First-principles data

| crystal | case | method | remark | ¹¹⁵In NQCC (C_Q) [MHz] | electric field gradient asymmetry parameter |
|---|---|---|---|---|---|
| InGaZnO$_{4}$ with an amorphous structure | In atom (bonded to 6 O; 2.62 Å from the defect) at interstitial H (charge +1; as a hydroxyl; nearest metals In at 2.4 Å, In at 2.6 Å, Ga at 2.9 Å, In at 3.0 Å and Ga at 3.1 Å) | r²SCAN | such values missed their lab check, which had only other elements; a learned potential made the glass | -207 | 0.89 |